| Compound | Space group | Case | Theory | Remark | Result |
|---|---|---|---|---|---|
| rhombohedral double perovskite Ba2BiTaO6 | - | chromium-for-bismuth substitution, substituted fraction x = 1/4 | optB88-vdW | doubtful: it includes the strain energy of another functional's geometry | substitution energy -1.50 eV |
| trigonal TiSiC2 | P3m1 | aluminum-for-silicon substitution, substituted fraction x = 1/9 | r²SCAN | - | substitution energy 1.03 eV |
| monoclinic intermetallic Ta7Mo | P2/m | niobium-for-tantalum substitution (site 2 of 4), substituted fraction x = 1/28 | HSE | - | density of states within about 0.4 eV of the Fermi level 0.930 states/eV per atom |
| rock salt lead selenide | - | nickel-for-lead substitution, substituted fraction x = 1/16 | r²SCAN | - | net spin moment of the cell 2 μB; largest spin moment on one atom 1.407 μB |
| orthorhombic zinc gallate | Imma | magnesium-for-zinc substitution, substituted fraction x = 1/4 | r2SCAN-L | doubtful: it includes the strain energy of another functional's geometry | substitution energy -3.09 eV |
| monoclinic intermetallic Ag2In5Sn | Cm | - | GGA-PBEsol | without LO-TO splitting | highest zone-center phonon 141 cm⁻¹ |
| monoclinic intermetallic SrMg8Zn4 | C2/m | neutral magnesium-site vacancy (12-fold site), 26 atoms/cell | r2SCAN+D3(BJ) | - | density of states within about 0.4 eV of the Fermi level 0.375 states/eV per atom |
| 1T-niobium disulfide | - | - | GGA-PBEsol | - | density of states within about 0.4 eV of the Fermi level 0.523 states/eV per atom |